Calculated properties

| Formula | Space group | Theory | Lowest zone-centre optic mode frequency (negative when imaginary) [cm⁻¹] |
|---|---|---|---|
| Ti2SnS2Se4 | P3m1 | rVV10 | 20.57 |
| trigonal CaRuNiO<sub>6</sub> | P312, trigonal | r2SCAN | -49.65 |